Simulation summary

Crystal & Symmetry & Method & Result \\
\hline
Y$_3$Au$_2$Al$_7$ & R-3m & r2SCAN & plasma energy ħω_p 3.90 eV; Fermi velocity v$_F$ (rms) 5.68 ×10⁵ m/s; product of resistivity and mean free path 19.7 ×10⁻¹⁶ Ω m²; ω$_p$,min 3.31 eV; maximum plasma energy ħω_p 4.16 eV; resistivity–mean free path product along the best axis 17.4 ×10⁻¹⁶ Ω m² \\
Ba$_4$MnAs$_4$ & P4$_2$/nmc & r²SCAN+rVV10 & density of states at the Fermi level 0.36 per eV per atom \\
lithium nitridoferrate(III) & Ibam & r2SCAN & B$_0$ 94 GPa \\
Y$_2$CrPt$_3$Ge$_4$ & P-4m2 & r2SCAN & ρ × λ (worst axis) 93.9 ×10⁻¹⁶ Ω m² \\